First-principles data

Crystal; Space group; Case; Theory; Remark; Result
monoclinic zirconium(IV) oxide; P21/c; Ba_Zr defect, charge -1, spin 1/2, about C1 symmetry, nucleus: Zr with 7 O at 2.02 to 2.35 Å, 2.14 Å from the atom with the most spin; DD-PBE0 on HSE06 geometries; "this charge is never the stable one; the isotropic part is numerically unsure by about 3 MHz; the isotropic part lacks core polarization"; isotropic hyperfine parameter a for zirconium-91 0.46 MHz
one V atom on free-standing monolayer 1H-MoTe2 with O in place of one Te of the upper face; -; at its deepest site; r2SCAN+rVV10; -; "height above the mid-plane of the sheet 0.00 Å; Bader charge of V 1.08 e; V magnetic moment (Hirshfeld) 0.75 μB; net spin moment 1 μB; nearest-neighbor V–O distance 2.10 Å; nearest-neighbor V–Mo distance 2.47 Å"
RP-structured Sr4Zr3O10; -; (001) film at 0% biaxial strain, space group P21/c; DD-PBE0 on r2SCAN+rVV10 geometries; "not checked against measurements; the Ruddlesden-Popper cell can't hold tilts that may lower it"; calculated electronic band gap 5.88 eV
disilicon dinitride oxide; Cmc21; S_i defect, in the lowest form on its migration path; r2SCAN; not checked against measurements; "lowest principal value of the elastic dipole tensor for q = -2, E_F = E_VBM (positive = expansive) 7.5 eV; middle principal elastic dipole moment at charge -2, Fermi level at VBM (sign convention: positive expands the crystal) 16.0 eV; largest principal elastic dipole component, q = -2, Fermi level referenced to and set at the VBM (positive sign for lattice dilation) 26.2 eV"
Ga2O3 in the amorphous state; -; "Ga atom (neighbours O at 1.79, 1.83, 1.86 and 2.02 Å; nearest metal Ga at 2.82 Å; 2.17 Å from the defect) at an O vacancy (charge +1; the missing O was bonded to 3 Ga; nearest metals Ga at 1.9 Å, Ga at 2.2 Å, Ga at 3.1 Å, Ga at 3.1 Å and Ga at 3.2 Å)"; r2SCAN; "not checked against measurements; a learned potential made the glass; this method's Ga and In couplings were 30 to 70% too small in two measured radicals; the isotropic part lacks core polarization; this form is never the stable one in HSE06"; "isotropic hyperfine parameter for ⁶⁹Ga 86.7 MHz; principal value of A(⁶⁹Ga) with the smallest magnitude 81.1 MHz; principal ⁶⁹Ga HFCC (middle in magnitude) 81.5 MHz; ⁶⁹Ga hyperfine principal value (largest in magnitude) 97.5 MHz"
Ti substituting for Si at the Σ5 (310)[001] symmetric tilt grain boundary in fluorite CoSi2; -; most stable site, one solute atom per 0.89 nm²; r2SCAN; -; "distance between the titanium solute and its closest silicon neighbor 2.51 Å; distance between the titanium solute and its closest cobalt neighbor 2.51 Å; Bader charge of the Ti solute 1.38 e; m_Hirshfeld of the Ti solute 0.00 μB; Voronoi atomic volume of segregated Ti 14.4 Å^3"
MgZn3Se4; P-43m; Mo_Mg defect, an ordered alloy, with the pure elements as reservoirs; HSE06; "a hybrid suits this metal reservoir poorly; not checked against measurements"; "formation energy ΔE_f with the Fermi level at the center of the bandgap 3.91 eV; stable charge state q at midgap E_F 1 e; formation energy at the VBM for charge state +2 1.57 eV; formation energy at the VBM for charge state +1 2.59 eV; formation energy at the VBM for charge state 0 4.23 eV; formation energy at the VBM for charge state -1 6.82 eV"
zinc on the hafnium site near the interface of a-HfO2 on a-InGaZn4O7; -; 1.7 Å into the amorphous HfO2 from interface 1, at a site bonded to 7 O; r2SCAN; "one site in one model; shallow levels aren't counted; includes a wider rearrangement of the stack"; "stable charge state at the a-InGaZn4O7 VBM -1 e; defect charge state with the Fermi level at the conduction band edge of amorphous InGaZn4O7 -2 e"